Computed values

crystal  symmetry  system  theory  remark  surface energy γ [J m-2]
cubic perovskite SrTaO3  Pm-3m  (111) surface  r²SCAN+rVV10  -  1.66
Ni8In4TaTe8  P63/mmc  (10-12) surface, no spin  r²SCAN+rVV10  -  1.00
(10-14)-oriented La₂ON surface  R-3m, no. 166  -  r2SCAN  -  0.85
Sr3Ru4Sn13  Pm-3n  (100) surface  r2SCAN  -  0.83
(131)-oriented Ti₃CuO surface  Cmcm, no. 63  -  r2SCAN  -  2.08
(101)-oriented CdZn(NH₂)F₃ surface  Pmn2₁, no. 31  -  r2SCAN  -  0.31
(121)-oriented Ba₃Sn(PF₆)₈ surface  Cm, no. 8  -  r²SCAN+rVV10  perhaps lowered by a distortion  0.23
(011)-oriented NbPt surface  Pmma, no. 51  -  r2SCAN  -  2.29
(011)-oriented orthorhombic LaRhO₃ surface  -  -  r2SCAN  -  1.67
(010)-oriented TiS₅ surface  Cmcm, no. 63  -  r²SCAN+rVV10  -  0.16
(11-22)-oriented La₃Nd₂Ge₃ surface  P6₃/mcm, no. 193  -  r2SCAN  -  0.90
(0001)-oriented Pt₂Ti₁₃N₁₂ surface  P-3m1, no. 164  -  r2SCAN  -  1.15
LaLuSe3  Pnma  (101) surface  r²SCAN+rVV10  -  0.71
BaMgIn  P4/nmm  (001) surface  r2SCAN  -  0.28
(11-23)-oriented SrCu₉Al₄ surface  R3c, no. 161  -  r2SCAN  -  1.42
K3TaO4  Pmn21  (010) surface  r2SCAN  -  0.27
(10-11)-oriented Zr₄W₃Re₅ surface  R-3m, no. 166  -  r2SCAN  -  3.12
(101)-oriented Sc₆PtCu₂₆Al₃ surface  P-4m2, no. 115  -  r2SCAN  -  1.76
MgIr8Ga7  Pm-3m  (211) surface  r2SCAN  -  1.81
Y2Pt4GaPb  P-3m1  (01-11) surface  PBEsol  -  1.27
(111)-oriented CsRbGdLuO₄ surface  P2/m, no. 10  -  r²SCAN+rVV10  -  0.63
(101)-oriented CaTi₃O₇ surface  P2₁/m, no. 11  -  r2SCAN  -  0.69
(111)-oriented In₄SbAs₃ surface  Cmcm, no. 63  -  r²SCAN+rVV10  -  0.56
(101)-oriented Sc₂Zr₃In₁₀Pb₅ surface  F222, no. 22  -  r2SCAN  -  0.64